First-principles data

PET-OMAD-S (machine-learned potential) run on AgWHf (P4/nmm) finished: frequency of the lowest Γ-point optical mode (negative values denote imaginary frequencies) = 79.02 1/cm
r²SCAN run on GaTi₈N₄ (I4/m) finished: density of electronic states g(E) within roughly 0.4 eV on either side of the Fermi level = 0.512 states/eV per atom
HSE06 run on Zn₂Na₂SbAs (P4̄m2) finished: CBM effective mass = 0.04 m₀
r²SCAN run on NiPbC₂O₆ (R3̄m) finished: hole conductivity effective mass (directional harmonic mean) = 3.209 m₀, largest local spin magnetic moment μ_spin = 1.731 μ_B
DSH run on Ba₂NaO₆At (Fm3̄m), -3.6% [001] uniaxial strain finished: computed bandgap = 4.50 eV
rVV10 run on C₂₆H₁₆O₂ (P2₁/c), +3% (010) biaxial strain finished: computed smallest direct gap = 1.801 eV
PBEsol run on Al2SSe2 (I41md), at 4 GPa finished: volume = 23.7 A^3/atom
HSE06 run on CaLi4As2 (R-3m) finished: CBM effective mass = 0.38 m₀
PBEsol run on Cu₃NbV₂ (P4/mmm) finished: D_calc = 8.244 g/cm³, mean nearest-neighbour distance = 2.595 Å, cell parameter a = 2.599 Å, c-axis length = 11.49 Å, mean Cu-site bond distance (CN = 12) = 2.637 Å
HSE06 run on VWCd₂N₄ (P6̄m2) finished: net magnetization = 0.14 μ_B/atom
HSE06 run on PbZn3Se3Te (Imm2) finished: computed bandgap = 1.12 eV
AM05 run on CuAg₅ (P4/mmm) finished: c33 = 130.3 GPa, c44 = 58.02 GPa, νH = 0.382, polycrystalline P-wave velocity = 3.904 km s⁻¹, transverse elastic wave velocity in the polycrystal = 1.707 km s⁻¹, Debye temperature from elastic wave velocities = 228.2 K
HSE06+BSE run on Li3SO4F (P-43m) finished: lowest direct exciton binding energy = 2.149 eV, optical gap (lowest bright exciton) = 7.589 eV, index of refraction n at a wavelength of 589 nm accounting for electron-hole attraction = 1.593
GLLB-SC run on TaAg₂LiSe₄ (I4̄), -1.5% [100] uniaxial strain (remark: doubtful) finished: CBM effective mass = 0.70 m₀
SCAN run on HgAgCuSiS₄ (I4̄) (remark: doubtful: it includes the strain energy of another functional's geometry) finished: ΔHf = -0.46 eV atom⁻¹
LDA run on Cu₄IrTa (F4̄3m) finished: frequency of the lowest Γ-point optical mode (negative values denote imaginary frequencies) = 110.9 1/cm
PET-OMat-S (machine-learned potential) run on AuPbBi (P3m1) finished: volume = 30.6 A^3/atom
PET-OMat-S (machine-learned potential) run on Os3Pd4 (C2/m), on the lattice of Fe3Pd4 finished: Voigt–Reuss–Hill shear modulus = 141.2 GPa, E_Hill = 367.4 GPa, νH = 0.301, polycrystalline P-wave velocity = 5.433 km s⁻¹, transverse elastic wave velocity in the polycrystal = 2.901 km s⁻¹, Debye temperature from elastic wave velocities = 399.5 K
PBEsol run on CoNi2Ga3 (P4/mmm) finished: c33 = 198.6 GPa, c44 = 102.1 GPa, νH = 0.369, polycrystalline P-wave velocity = 5.290 km s⁻¹, transverse elastic wave velocity in the polycrystal = 2.406 km s⁻¹, Debye temperature from elastic wave velocities = 355.4 K
DD-r²SCANH run on MoMg₂O₅ (Cmcm), under an applied pressure of 10 GPa finished: computed bandgap = 3.68 eV
LAK run on PtN2 (Pa-3), +1% uniaxial strain along [001] (remark: doubtful) finished: hole conductivity effective mass (directional harmonic mean) = 0.267 m₀
PBEsol run on ZnLuF₅ (C2/c) (remark: doubtful) finished: hole conductivity effective mass (directional harmonic mean) = 1.509 m₀
HSE06+D3 run on PbF₄ (C2/c) finished: computed smallest direct gap = 3.449 eV
r²SCAN run on Ge₂Si (I4/mmm) finished: computed bandgap = 0.00 eV
WC run on ScCrC2 (P4/nmm) finished: ΔHf = -0.30 eV atom⁻¹
r²SCAN run on TaTiVMo5 (I4mm) finished: computed bandgap = 0.00 eV
r²SCAN run on Al₂CdO₄ (P2₁/m) finished: computed bandgap = 3.18 eV
PET-OMat-S (machine-learned potential) run on In₄MnMgSe₈ (R3m) (remark: not the ground state) finished: ΔHf = -0.60 eV atom⁻¹
r²SCAN+D3(BJ) run on ordered VSe₁.₇₅S₀.₂₅ (P3m1), ferromagnetic order finished: cell parameter a = 6.793 Å, c-axis length = 5.961 Å, D_calc = 5.497 g/cm³, mean nearest-neighbour distance = 2.410 Å
HSE06 run on NaInAsH (P63mc) finished: ΔHf = -0.33 eV atom⁻¹
TPSSh run on Pb₃MgS₄ (C2/m), +1% (001) biaxial strain finished: computed bandgap = 1.31 eV
r²SCAN+D3(BJ) run on C₁₄H₁₄N₄O₄ (P1̄), +1.5% (001) biaxial strain finished: longest center-to-vertex distance in the N coordination polyhedron = 1.415 Å, (001) out-of-plane strain = -1.816 %